DFT results

CoTaTe2 (P3m1) by HSE06 hybrid DFT → computed E_gap 0.8 eV
ordered W₀.₂₅Mo₀.₇₅ (Fm3̄m, no. 225) by r2SCAN meta-GGA → interband imaginary permittivity ε″ at 3 eV 25, interband imaginary permittivity ε″ at 5 eV 28
V6GaSi (Pm-3) by r2SCAN+SOC → m_orb(V) for M ∥ a -0.005 Bohr magnetons
C2H6Se2 (Fdd2) by HSE06 hybrid DFT → computed E_gap 3.1 eV